Calculated properties

| compound | system | theory | remark | substitutional energy [eV] |
|---|---|---|---|---|
| M-gadolinium tantalate | Na_Ta, 1-in-4 replacement | MS1 | doubtful: it includes the strain energy of another functional's geometry | 12.2 |